Computed values

At the ωB97M(2)//PBE0-D3(BJ) level, the gas-phase reaction ZnCl(NHEt) → ZnHCl + HN=CHMe (remark: not checked against measurements) shows a heat of reaction at 298 K (ΔH, negative if exothermic) of 93.1 kJ/mol.
At the ωB97X-D3(BJ) level, gaseous ZrCpBr3⁺ (doublet, cation of: tribromo(cyclopentadienyl)zirconium) shows a stockholder (Hirshfeld) charge on Zr of 0.50 e, a Hirshfeld charge of the cyclopentadienyl ligand of 0.60 e, a least positive Hirshfeld partial charge among the bromine atoms of -0.06 e, a highest Hirshfeld charge on any Br atom of 0.03 e, a Hirshfeld spin population on the Zr atom of 0.03 and a Hirshfeld ρ_spin(Cp) of 0.69.
At the rev-vdW-DF2 level, SiI* → I* + Si* on Ni/Si-terminated NiSi(111) shows a TS Si···I distance (bond cleavage) of 2.90 Å, a magnitude of the imaginary vibrational wavenumber at the saddle point, slab kept rigid of 47 cm⁻¹, a q_Bader(ads) at the TS of -0.19 e and a ΔZPE‡ (forward) of -0.01 eV.
At the PBEsol ΔSCF on r2SCAN+rVV10 geometries level, a C atom (in C2H6N; bonded to 3 H and N; one of 2 alike) of the adsorbed product of the step SiMe3(NMe2) → SiMe3* + NMe2* on Mo(110) with half a monolayer of O adsorbed at three-fold hollows in a (2×1) pattern (coverage 0.89 per nm²) (remark: its lab check passed, but had no case like this; the product may have lower forms) shows a C 1s core-electron binding energy (CEBE) from EF on a scale anchored to one measured line of 285.12 eV.